Simulation summary

elementary step CH₃N(C)CH₃* → N(CH₃)₂* + C* on RhAl(110) with mixed Al/Rh termination by optB88-vdW//rev-vdW-DF2 (remark: the same calculation in rev-vdW-DF2 missed its lab check) -> activation barrier from the adsorbed reactant 1.74 eV
gaseous SnCl2(NCMe), NCMe: acetonitrile by PBE0-D3(BJ) -> dipole moment 3.56 D, HOMO energy -7.40 eV, theoretical HOMO-LUMO gap 5.46 eV, zero-point energy 126.6 kJ/mol, standard entropy at 298 K 423 J/(mol K), harmonic wavenumber of the strongest infrared band 305 cm-1
SiOCH, modeled as methylated amorphous SiO₂ with 2.8 Si-CH₃ and 1.4 OH per nm², bis(2,4-dimethylpentadienyl)ruthenium adsorbed on a full inhibitor layer of (dimethylamino)trimethylsilane (bound by SiMe3(NMe2) + H* → SiC3H9* + C2H7N; 0.7 per nm²), surface cell area 1.45 nm², p = 10 Pa by transition-state theory on HSE06-D3(BJ)//r2SCAN+rVV10 (remark: not checked against measurements; one patch of a glass that a learned potential made; the slab may have a lower form; with estimated vibrations) -> log10 of the equilibrium fractional coverage by the intact molecule, ignoring reactions (250 °C) -8.7
a 5-atom Au cluster on bare TaC(100), lowest flat-lying form by r2SCAN+rVV10 -> shortest Au-Au distance within the cluster 2.61 Å, shortest distance to a surface Ta atom 2.65 Å, net Bader charge on the cluster -1.64 e, net Hirshfeld spin moment on the cluster 0.0 μB, adhesion energy against the free cluster frozen in this shape (positive if bound) 9.01 eV
the gas-phase dissociation TeCl(NHMe) → TeCl + NHMe by PBE0-D3(BJ)//ωB97X-D3(BJ) (remark: not checked against measurements) -> bond dissociation energy at 0 K 2.13 eV
B3 AlSb, Feᵢ by r2SCAN+rVV10 (remark: a lower state may be missing) -> unpaired electrons (charge +1) 3, unpaired electrons (charge 0) 2, unpaired electrons (charge -1) 3, local moment on the Fe atom (charge +1, in its PAW sphere) 2.83 μB, local moment on the Fe atom (charge 0, in its PAW sphere) 2.27 μB, local moment on the Fe atom (charge -1, in its PAW sphere) 2.48 μB
Σ7 (321)[-111] symmetric tilt grain boundary in fluorite CoSi2 by r2SCAN + Landauer transport (remark: this method missed its lab check on pure metals' clean boundaries) -> specific resistance 1.97 fΩ m², mean electron reflection probability 61.4 %, Landauer conductance per area 0.3111 ×10¹⁵ S/m²
HfO₂(-111) (monoclinic, clean surface), one impact of a neutral 75 eV Ar atom, incident along the normal, aimed at a point 0.1 Å from the highest Hf atom, on a line that passes 1.69 Å from O at the top and 0.10 Å from Hf 0.9 Å below the top, slab at 0 K, depths below the host's highest atom, negative above it by r2SCAN molecular dynamics (remark: the pseudopotentials make the closest collision's repulsion too high; one trajectory, not a mean) -> kinetic energy of the slab (at 0.7 fs) 0.00 eV, kinetic energy of the slab (at 4.1 fs) 0.00 eV, kinetic energy of the slab (at 7.5 fs) 0.00 eV, kinetic energy of the slab (at 10.9 fs) 0.01 eV, kinetic energy of the slab (at 14.4 fs) 0.19 eV, kinetic energy of the slab (at 19.3 fs) 10.82 eV
reaction RuCl* → Ru* + Cl* on Ru/Si-terminated CsCl-type RuSi(110) by harmonic transition-state theory on optB88-vdW//rev-vdW-DF2 (remark: the same calculation in rev-vdW-DF2 missed its lab check on barriers) -> log10 of the forward rate constant in s⁻¹ (200 °C) 3.4, log10 of the forward rate constant in s⁻¹ (300 °C) 5.0, log10 of the forward rate constant in s⁻¹ (400 °C) 6.1, log10 of the backward rate constant in s⁻¹ (300 °C, per site at unit coverages) 12.2
theta-Al₂O₃ (C2/m, no. 12), sodium hopping between interstitial positions, path: the lowest for long-range travel along one line, charge +1 by PBEsol (remark: a rival form or path lies close; not checked against measurements) -> migration volume (positive if pressure raises the barrier) 1.0 Å³, slope of the migration barrier with tensile biaxial strain in the (001) plane 3 meV/%, slope of the migration barrier with tensile strain under uniaxial stress along [100] 28 meV/%
a free-standing (001) film of 6 cation layers cut from polar orthorhombic (Pca21) Hf0.5Zr0.5O2, polar axis c, Hf and Zr in alternate planes, bare, faces named by its polarization as cut by LDA on r2SCAN+rVV10 geometries (remark: not checked against measurements; the film left that phase as it relaxed, and what it became depends on the search) -> excess energy per surface area (mean of both faces, relative to the crystal) 1.903 J/m², energy relative to the bulk monoclinic (P21/c) phase 567.4 meV per cation, vacuum level at the polarization's positive face minus that at its negative face -0.05 eV
H/Si₀.₅Ge₀.₅(100)-(2×1) (1 H per dimer atom) + HF (0.8 nm⁻²), recoil ejection of GeH2 from the surface, kick along the outward normal to the group GeH2 as a whole, which has 1 Ge-Si and 1 Ge-Ge bonds to the surface and whose Ge lies 1.38 Å below the highest atom, 1.22 nm² cell at 0 K by PBEsol on r2SCAN geometries (remark: not checked against measurements) -> frozen-atom removal energy (to take neutral GeH2 far away with every atom frozen) 4.35 eV
a-InGaZnO (In:Ga:Zn = 4:2:3), In atom (neighbours O at 2.06, 2.09, 2.25 and 2.49 Å; H at 1.82 Å; nearest metal Zn at 3.28 Å; 1.82 Å from the defect) at interstitial H (charge -1; as H on metal; nearest metals In at 1.8 Å, In at 2.0 Å, Ga at 2.8 Å, Zn at 3.3 Å and Zn at 3.4 Å) by r²SCAN (remark: such values missed their lab check, which had only other elements; a learned potential made the glass; usually not the lowest form at this charge; includes a lasting rearrangement of the glass) -> quadrupole coupling C_Q of ¹¹⁵In 328 MHz, field-gradient asymmetry η 0.65
hexagonal close-packed Ru, migration of the Ti_Ru–V_Ru pair, path: the lowest for long-range travel by r²SCAN -> migration barrier 2.27 eV
bare TiN(100), C atom (bonded to 2 H, C and S) of intact adsorbed HexSH, coverage 0.86 per nm² by r2SCAN ΔSCF on r2SCAN+rVV10 geometries (remark: its lab check passed, but had no case like this; the hole is probably overscreened in this small cell) -> core-level C 1s binding energy (from the Fermi level, calibrated to one measured line) 286.53 eV
one N atom replacing one O atom in amorphous In-Zn oxide (In:Zn atomic ratio 1:1), at an O site with original In–O bond lengths of 2.08, 2.12 and 2.15 Å by r²SCAN (remark: a learned potential made the glass; not checked against measurements, and a related check on crystals missed; one site in one model; may include the glass's own relaxation; includes a lasting rearrangement of the glass) -> transition level above valence band (+1/-1) 0.23 eV
SeMoS/SMoSe bilayer of Janus MoSSe in the AbA BcB configuration, sites labeled bottom to top, uppercase for anions and lowercase for cations by HSE06 on r2SCAN+rVV10 geometries (remark: not checked against measurements) -> theoretical band gap 1.42 eV
gaseous SnClI⁻, doublet, anion of: chloroiodotin by ωB97X-D3(BJ) -> Sn-Cl distance 2.475 Å, Sn-I distance 2.809 Å, Cl-Sn-I angle 97 degrees
layered hexagonal (held flat) Al0.75Sc0.25N with Y on 12.5% of the cation sites, stress-free, one quasi-random Al30Sc12Y6N48 cell by r2SCAN+rVV10 (remark: not checked against measurements) -> lattice constant a 3.484 Å, lattice constant c 4.379 Å
amorphous indium gallium oxide with an atomic In:Ga ratio of 3:1, H atom (neighbours Ga at 1.62 Å (which has 3 O), In at 1.95 Å (5 O); nearest O at 2.51 and 2.65 Å; H at 2.10 Å) at an O vacancy holding two H (charge 0; as two H on metals; the missing O was bonded to 2 In and 2 Ga; nearest metals Ga at 2.1 Å, In at 2.1 Å, Ga at 2.2 Å, In at 2.5 Å and Ga at 3.3 Å) by HSE06 on r2SCAN geometries (remark: such values missed their lab check, which had only other elements; a learned potential made the glass) -> quadrupole coupling C_Q of ²H 0.096 MHz, field-gradient asymmetry η 0.02
InGaZnO₄ (P2/m, no. 10), (N_O + Li_Zn) complex, Ga and Zn ordered in rows, charge +3, C1 symmetry, atom: the defect's Li, with 2 O, 1 N and 1 Ga as neighbours by r²SCAN (remark: further local modes may be missing) -> single-atom (Einstein) wavenumber (stiffest axis, with all other atoms held) 653 cm-1, single-atom (Einstein) wavenumber (middle axis, with all other atoms held) 587 cm-1, single-atom (Einstein) wavenumber (softest axis, with all other atoms held) 334 cm-1
Si-H cleavage by H2O(l) in SiHF₂-H, neat H₂O, associative path, 3 added explicit H₂O by ωB97M-V/SMD//B3LYP-D4 (remark: this method missed its lab check) -> Gibbs energy barrier at 25 °C (largest rise from the reactants or any minimum reached first) 66.2 kJ/mol, log10 of the Eyring rate per bond in s⁻¹ (25 °C, in pure water) 1.2
gas-phase dissociative electron attachment e⁻ + Se(SiMe3)2 → Se(SiMe3) + SiMe3⁻ by CCSD(T)//ωB97X-D3(BJ) (remark: not checked against measurements) -> thermochemical threshold energy at 0 K 2.67 eV
lithium interstitial in amorphous Al₂SiO₅, defect charge +1, ensemble average over cells by r²SCAN (remark: a learned potential made the glass) -> Bader charge of Li (at the transition state of migration) 0.91 e, net spin moment (at the transition state of migration) 0 μB, distance from Li to its nearest atom (at the transition state of migration) 1.84 Å, strain energy of the glass (at the transition state of migration) 0.96 eV
the reaction Al(CH3)F* → Al(CH3)* + F* on Rh(111) by optB88-vdW//rev-vdW-DF2 (remark: the same calculation in rev-vdW-DF2 missed its lab check) -> activation barrier from the adsorbed reactant 1.43 eV
amorphous gallium zinc oxide with an atomic Ga:Zn ratio of 1:5, O atom (bonded to 1 Ga and 3 Zn at 1.90 to 2.03 Å), sample 2, generated by quenching, no defect introduced by r²SCAN (remark: such values missed their lab check; a learned potential made the glass) -> quadrupole coupling C_Q of ¹⁷O -2.88 MHz, field-gradient asymmetry η 0.11
bare Mo(110) against β-Si₃N₄(0001) with OH and NH densities of 6.0 and 6.0 nm⁻², initial uptake of MoCl5 after the inhibitor ethanol (100 Pa; a full layer wherever it stays), under 10 Pa of precursor by transition-state theory on optB88-vdW//r2SCAN+rVV10 (no better than guessing on published processes) (remark: r2SCAN+rVV10 missed its lab check on sticking probabilities; first steps on ideal surfaces, not a film's selectivity; the slab has a lower form; this approach missed its lab check on selectivity; uptake on Mo(110) is rough; uptake on hydroxylated Si3N4 may be too high) -> log10 of the uptake rate on Mo(110) over that on hydroxylated Si3N4 (400 °C) 4.2, log10 of the uptake rate on Mo(110) over that on hydroxylated Si3N4 (550 °C) 4.2
Cl/β-Mo₂N(001) (single adatom, clean surface) by transition-state theory on rev-vdW-DF2 (remark: the same calculation in r2SCAN+rVV10 missed its lab check on barriers) -> rate per path of hopping in the easiest direction (25 °C) 2.1e+08 s⁻¹, rate per path of hopping in the easiest direction (100 °C) 1.3e+09 s⁻¹, rate per path of hopping in the easiest direction (250 °C) 1e+10 s⁻¹, rate per path of hopping in the easiest direction (400 °C) 3.3e+10 s⁻¹
HfGe2 (Cmcm), axes c < a < b by r2SCAN + Boltzmann transport with electron-phonon scattering (remark: this method missed its lab check) -> phonon-limited resistivity at 295 K (along a) 20.1 μΩ cm, phonon-limited resistivity at 295 K (along b) 63.9 μΩ cm, phonon-limited resistivity at 295 K (along c) 19.2 μΩ cm, phonon-limited resistivity at 295 K (from the conductivity's mean over directions) 25.5 μΩ cm, electron mean free path at 295 K, as ρλ over the phonon-limited resistivity 8.37 nm
In3AlAs4 (P-43m), interstitial Zn, an ordered alloy, with the pure elements as reservoirs by HSE06 (remark: a lower state may be missing; not checked against measurements) -> formation energy with Fermi level in mid gap 0.98 eV, most stable charge with Fermi level in mid gap 2 e, formation energy with Fermi level at valence band top (charge +2) -0.06 eV
Si(100)-(2×1) with the dangling bond of every dimer atom saturated by one H, C atom (in C5H13AlO; bonded to H, O and 2 C) of reacted AlMe2(OiPr) (inserted into a surface Si-Si bond), 0.85 nm⁻² coverage by r2SCAN ΔSCF on r2SCAN+rVV10 geometries (remark: not checked against measurements; other products may be lower) -> initial-state part of the C 1s shift (relative to C bonded to H, O and 2 C in gaseous AlMe2(OiPr)) 1.50 eV
Ir(111) slab, initially bare, with N surface coverage of 3.9 atoms per square nanometre, reaction 1/2 N2(g) → N(surface), periodic surface cell, 0.76 nm² in area by RPBE//r2SCAN+rVV10 (remark: r2SCAN+rVV10 missed its lab check) -> mean reaction energy (from zero up to this coverage) 0.26 eV, mean reaction energy (from 1.3 per nm² up to this coverage) 0.31 eV